| compound | symmetry | system | functional | result |
|---|---|---|---|---|
| MoPd | Pmma | +4.5% biaxial strain in the (100) plane, other dimensions held | DFT (r2SCAN) | electronic density of states near the Fermi level (within about 0.2 eV) 0.832 states/eV per atom; mean Fermi velocity ⟨vF⟩ 3.561 10⁵ m/s; total energy per atom referenced to zero strain 90.87 meV per atom; average in-plane normal stress (+ tensile, − compressive) 18.85 GPa |
| Ni2In3 | P-3m1, #164 | uniaxial strain ε = +0.75% along [11-20] | v2-sregTM | electronic density of states near the Fermi level (within about 0.2 eV) 0.343 states/eV per atom |
| PbCrF6 | Fm-3m, #225 | - | DFT (LDA) | electronic density of states near the Fermi level (within about 0.2 eV) 1.005 states/eV per atom; spin polarisation near the Fermi level 100 %; largest single-site spin moment (m_max) 1.849 Bohr magnetons |
| Nb2Ni7 | C2/m, #12 | applied [100]–[010] shear of +1.5% | DFT (r2SCAN) | electronic density of states near the Fermi level (within about 0.2 eV) 0.723 states/eV per atom; total energy per atom referenced to zero strain 0.962 meV per atom; shear stress component 1.727 GPa |
| Nb3CoBi | P21/m | - | hybrid DFT (HSE06) | electronic density of states near the Fermi level (within about 0.2 eV) 0.455 states/eV per atom |
| Hf2CoGe2 | C2/m, #12 | P = 15 GPa | hybrid DFT (HSE06) | electronic density of states near the Fermi level (within about 0.2 eV) 0.348 states/eV per atom |
| IrSn | R-3m, #166 | - | hybrid DFT (HSE06) | electronic density of states near the Fermi level (within about 0.2 eV) 0.340 states/eV per atom; mean Fermi velocity ⟨vF⟩ 8.279 10⁵ m/s; E − E(P63/mmc) 325.9 meV per atom |
| KTlInTiCl6 | R3, #146 | (11-20) biaxial strain, ε = +2% | DFT-PBEsol | electronic density of states near the Fermi level (within about 0.2 eV) 0.730 states/eV per atom; spin polarisation near the Fermi level 100 %; largest single-site spin moment (m_max) 0.828 Bohr magnetons; total energy per atom referenced to zero strain 1.327 meV per atom; average in-plane normal stress (+ tensile, − compressive) 0.350 GPa |